With PET-OMAD-S (machine-learned potential), we obtain for ordered In0.5Al0.5Te in R3m a modulus of rigidity (Hill average) of 21.60 GPa, a polycrystalline Young's modulus (Hill) of 54.91 GPa, a ΔE relative to I4/mcm of 48.78 meV atom⁻¹, a Poisson's ratio (Voigt–Reuss–Hill average) of 0.271, a longitudinal acoustic velocity (polycrystalline average) of 3.373 km s⁻¹ and a transverse sound velocity vt of the polycrystalline aggregate of 1.891 km s⁻¹.
With DFT-r2SCAN, we obtain for Ru3ZnSi2 in P4/mmm (at 3 GPa) an a-axis length of 2.907 Å, a cell length c of 8.935 Å, a volumetric mass density of 9.345 g/cm^3, an average nearest-neighbor distance of 2.490 Å, a shortest Zn–neighbor distance in the first coordination shell of 2.634 Å and a largest Zn–ligand distance in the first coordination shell of 2.961 Å.